Simulation summary

tetragonal zirconium silicon selenide (ZrSiSe) (P4/nmm, No. 129) / r²SCAN / γ (most stable face and termination): 0.15 J m-2 / work function ϕ of the energetically favoured termination of the easiest-to-form crystal face: 4.85 eV
orthorhombic Sc<sub>5</sub>AsSe<sub>4</sub> (Immm, No. 71) / r²SCAN / γ (most stable face and termination): 0.53 J m-2 / work function ϕ of the energetically favoured termination of the easiest-to-form crystal face: 3.15 eV
Sr2Cd3 (Cmcm) / r²SCAN / γ (most stable face and termination): 0.42 J m-2 / work function ϕ of the energetically favoured termination of the easiest-to-form crystal face: 2.58 eV
trigonal HfNb<sub>2</sub>C<sub>3</sub> (P-3m1, No. 164) / r²SCAN / γ (most stable face and termination): 1.66 J m-2 / work function ϕ of the energetically favoured termination of the easiest-to-form crystal face: 3.49 eV
monoclinic La<sub>2</sub>Fe<sub>2</sub>Ge<sub>2</sub>N (C2/m, No. 12) / r²SCAN / γ (most stable face and termination): 0.84 J m-2 / work function ϕ of the energetically favoured termination of the easiest-to-form crystal face: 2.82 eV
cubic Ti<sub>6</sub>Ir<sub>7</sub>Al<sub>16</sub> (Fm-3m, No. 225) / r²SCAN / γ (most stable face and termination): 1.49 J m-2 / work function ϕ of the energetically favoured termination of the easiest-to-form crystal face: 3.61 eV
hexagonal dinickel germanide (Ni<sub>2</sub>Ge) (P6<sub>3</sub>/mmc, No. 194) / r²SCAN / γ (most stable face and termination): 1.20 J m-2 / work function ϕ of the energetically favoured termination of the easiest-to-form crystal face: 4.55 eV
cubic Ce<sub>3</sub>GaC (Pm-3m, No. 221) / r²SCAN / γ (most stable face and termination): 0.70 J m-2 / work function ϕ of the energetically favoured termination of the easiest-to-form crystal face: 2.48 eV
trigonal PdAuSn<sub>2</sub> (P-3m1, No. 164) / r²SCAN / γ (most stable face and termination): 0.79 J m-2 / work function ϕ of the energetically favoured termination of the easiest-to-form crystal face: 4.24 eV
rhombohedral Ti<sub>4</sub>CO (R-3m, No. 166) / r²SCAN / γ (most stable face and termination): 1.37 J m-2 / work function ϕ of the energetically favoured termination of the easiest-to-form crystal face: 3.75 eV
hexagonal Ca<sub>2</sub>Mg<sub>2</sub>NiAs<sub>3</sub> (P6<sub>3</sub>/mmc, No. 194) / r²SCAN / γ (most stable face and termination): 0.71 J m-2 / work function ϕ of the energetically favoured termination of the easiest-to-form crystal face: 3.16 eV
GeAs4Se4 (P-3m1) / r2SCAN+rVV10 / γ (most stable face and termination): 0.27 J m-2
Ti3O (P-31c) / r²SCAN / γ (most stable face and termination): 1.75 J m-2 / work function ϕ of the energetically favoured termination of the easiest-to-form crystal face: 4.58 eV
kappa-phase Hf<sub>9</sub>W<sub>4</sub>B / r²SCAN / γ (most stable face and termination): 1.95 J m-2
Y3Te2 (Pnma) / r²SCAN / γ (most stable face and termination): 0.54 J m-2 / work function ϕ of the energetically favoured termination of the easiest-to-form crystal face: 4.01 eV
hexagonal LaNi<sub>3</sub>Ge<sub>2</sub> (P6<sub>3</sub>/mmc, No. 194) / r²SCAN / γ (most stable face and termination): 1.38 J m-2 / work function ϕ of the energetically favoured termination of the easiest-to-form crystal face: 3.29 eV
PaSc2 (R-3m) / r²SCAN / γ (most stable face and termination): 1.21 J m-2 / work function ϕ of the energetically favoured termination of the easiest-to-form crystal face: 3.68 eV
rhombohedral CrTiN<sub>2</sub> (R-3m, No. 166) / r2SCAN+rVV10 / γ (most stable face and termination): 1.81 J m-2 / work function ϕ of the energetically favoured termination of the easiest-to-form crystal face: 3.28 eV
trigonal Sc<sub>2</sub>Zr<sub>3</sub>N<sub>4</sub> (P-3m1, No. 164) / r²SCAN / γ (most stable face and termination): 1.45 J m-2 / work function ϕ of the energetically favoured termination of the easiest-to-form crystal face: 2.74 eV
rhombohedral Mg<sub>5</sub>Ta<sub>3</sub>N<sub>8</sub> (R-3m, No. 166) / r²SCAN / γ (most stable face and termination): 1.20 J m-2 / work function ϕ of the energetically favoured termination of the easiest-to-form crystal face: 2.84 eV
orthorhombic Sc<sub>4</sub>MgAg<sub>3</sub> (Pmmm, No. 47) / r²SCAN / γ (most stable face and termination): 0.83 J m-2 / work function ϕ of the energetically favoured termination of the easiest-to-form crystal face: 3.78 eV
rock-salt YSb (Fm-3m) / r²SCAN / γ (most stable face and termination): 0.60 J m-2 / work function ϕ of the energetically favoured termination of the easiest-to-form crystal face: 4.07 eV
tetragonal ThGeTe (I4/mmm, No. 139) / r2SCAN+rVV10 / γ (most stable face and termination): 0.43 J m-2 / work function ϕ of the energetically favoured termination of the easiest-to-form crystal face: 4.94 eV
tetragonal MnFeSn<sub>4</sub> (I422, No. 97) / r²SCAN / γ (most stable face and termination): 0.56 J m-2 / work function ϕ of the energetically favoured termination of the easiest-to-form crystal face: 4.47 eV